With r2SCAN, we obtain for the (213) surface plane of ZrCoNi (Imma, #74) a surface energy γ of 2.2 J m⁻².

Calculations on the (01$\bar{1}$2) surface plane of CaLu$_2$Co$_9$ (R$\bar{3}$m, #166) with r2SCAN yield a surface energy γ of 1.8 J m⁻².

With r2SCAN+rVV10, we obtain for the (210) surface plane of Tl$_2$Ag$_2$GeTe$_4$ (Fmm2, #42) a surface energy γ of 0.4 J m⁻².

With r2SCAN, we obtain for the (001) surface of La2(SeO3)3 (Pnma) a surface energy γ of 0.4 J m⁻².

Calculations on the (001) surface plane of D022 NbAl$_3$ with r2SCAN+rVV10 yield a surface energy γ of 2.5 J m⁻².

With r2SCAN+D4, we obtain for the (101) surface of SiSe (Pnma) a surface energy γ of 0.2 J m⁻².

With r2SCAN, we obtain for the (100) surface plane of Fe$_{11}$Os$_5$ (P4/mmm, #123) a surface energy γ of 3.0 J m⁻².

Calculations on the (112) surface plane of SrPdGe$_3$ (I4mm, #107) with r2SCAN yield a surface energy γ of 0.8 J m⁻².

With r2SCAN, we obtain for the (131) surface of FePt5 (Cmmm) a surface energy γ of 1.8 J m⁻².

Calculations on the (100) surface of Pt4B3 (C2/c) with r2SCAN yield a surface energy γ of 1.2 J m⁻².

Calculations on the (211) surface of CeRh2Au (P4/mmm) with r2SCAN yield a surface energy γ of 1.5 J m⁻².

With r2SCAN+rVV10, we obtain for the (100) surface plane of Zn$_5$SeS$_4$ (I$\bar{4}$m2, #119) a surface energy γ of 0.7 J m⁻².

With r2SCAN, we obtain for the (10$\bar{2}$) surface plane of V$_2$As$_4$O$_{15}$ (P2$_1$, #4) a surface energy γ of 0.4 J m⁻².

With r2SCAN, we obtain for the (221) surface plane of Ag$_2$CdSiTe$_3$Se (Cm, #8) a surface energy γ of 0.3 J m⁻².

Calculations on the (111) surface plane of Sr$_2$La$_8$Si$_5$CO$_{26}$ (P1, #1) with r2SCAN yield a surface energy γ of 1.1 J m⁻².

Calculations on the (111) surface plane of B33 TiNi (Cmcm, #63) (non-spin-polarized) with r2SCAN yield a surface energy γ of 2.1 J m⁻².

Calculations on the (10$\bar{1}$) surface plane of Zr$_2$CuSi$_2$ (C2/m, #12) with r2SCAN yield a surface energy γ of 2.0 J m⁻².

With r2SCAN, we obtain for the (010) surface plane of Cu$_3$NbO$_4$ (Pnma, #62) a surface energy γ of 0.5 J m⁻².

Calculations on the (001) surface plane of I$_3$Br (P$\bar{1}$, #2) with r2SCAN+rVV10 yield a surface energy γ of 0.1 J m⁻².

Calculations on the (11$\bar{2}$1) surface plane of BaPd$_6$Ga$_4$ (P$\bar{6}$m2, #187) with r2SCAN yield a surface energy γ of 1.1 J m⁻².

Calculations on the (001) surface plane of Tl$_2$ThTe$_3$ (C2/m, #12) with r2SCAN+rVV10 yield a surface energy γ of 0.3 J m⁻².

Calculations on the (100) surface plane of CaB$_2$C$_4$ (Amm2, #38) with r2SCAN+rVV10 (remark: may be polar) yield a surface energy γ of 1.5 J m⁻².

With r2SCAN, we obtain for the (11$\bar{2}$3) surface plane of Ti$_2$Cr$_3$Si (P6$_3$/mmc, #194) (non-spin-polarized) a surface energy γ of 2.9 J m⁻².

Calculations on the (331) surface plane of C15 ScFe$_2$ with r2SCAN yield a surface energy γ of 2.1 J m⁻².

Calculations on the (001) surface plane of Ag$_5$Au$_5$Zn$_2$ (C2/m, #12) with r2SCAN yield a surface energy γ of 1.0 J m⁻².

With r2SCAN, we obtain for the (10$\bar{1}$3) surface plane of SrCa$_5$O$_6$ (P$\bar{3}$m1, #164) a surface energy γ of 0.9 J m⁻².

Calculations on the (103) surface of SrMgO2 (Pnma) with r2SCAN yield a surface energy γ of 1.2 J m⁻².

Calculations on the (121) surface of SrNi5P2 (Immm) with r2SCAN yield a surface energy γ of 1.3 J m⁻².

Measurements on ZrO2 (monoclinic, P21/c) find a mean surface energy of 2.9 J/m² (surface enthalpy, hydrated surface, averaged over facets, calorimetry on nanoparticles). With r2SCAN, we obtain for the (111) surface of orthorhombic-I ZrO2 (Pbca) a surface energy γ of 1.5 J m⁻².

Calculations on the (001) surface plane of BaAu$_2$Zn$_3$ (C2/m, #12) with r2SCAN yield a surface energy γ of 0.6 J m⁻².

Calculations on the (011) surface of NaLi15Ta16O48 (P-1) with r2SCAN yield a surface energy γ of 0.8 J m⁻².

With r2SCAN, we obtain for the (112) surface of Ca3MoO6 (P21/c) a surface energy γ of 1.0 J m⁻².